Calculated properties

polar orthorhombic (Pca21) Hf0.5Zr0.5O2 with Sb on 6.25% of the cation sites and compensating vacancies on 1.56% of the O sites, stress-free, one quasi-random Hf15Zr15Sb2O63 cell, lowest unconstrained path found for polarization reversal in 32 formula units | GGA-PBEsol (remark: not checked against measurements) | switching barrier E$_b$ 46.0 meV per formula unit
Ge-alloyed polar Pca2₁ Hf$_{0.5}$Zr$_{0.5}$O$_2$ with Ge on 6.25% of cation sites, (111) film, +1% biaxial strain, Hf$_{15}$Zr$_{15}$Ge$_2$O$_{64}$ SQS cell, homogeneous polarization switching via the tetragonal phase | HSE06 on r2SCAN+rVV10 geometries (remark: not checked against measurements; the tetragonal structure is distorted) | switching barrier E$_b$ 28.0 meV per formula unit
Ca-Ge co-doped wurtzite AlN with 8.33% Ca and 8.33% Ge on the cation sites, stress-free, one Al$_{40}$Ca$_4$Ge$_4$N$_{48}$ SQS, homogeneous ferroelectric reversal along the path through the layered-hexagonal nonpolar reference | r2SCAN+rVV10 (remark: not checked against measurements) | switching barrier E$_b$ 253.3 meV per formula unit | E$_{reversed}$ − E$_{initial}$ (dopants fixed in place) 3.9 meV per formula unit | ferroelectric polarization P$_s$ along c, half of the total reversal 2P_s 131.7 μC/cm2
polar orthorhombic (Pca21) Hf0.5Zr0.5O2 with Sc on 12.5% of the cation sites and compensating vacancies on 3.12% of the O sites, stress-free, one quasi-random Hf14Zr14Sc4O62 cell, uniform polarization reversal through the tetragonal structure | GGA-PBEsol (remark: not checked against measurements) | switching barrier E$_b$ 22.8 meV per formula unit | E$_{reversed}$ − E$_{initial}$ (dopants fixed in place) 6.4 meV per formula unit | ferroelectric polarization P$_s$ along c, half of the total reversal 2P_s 42.3 μC/cm2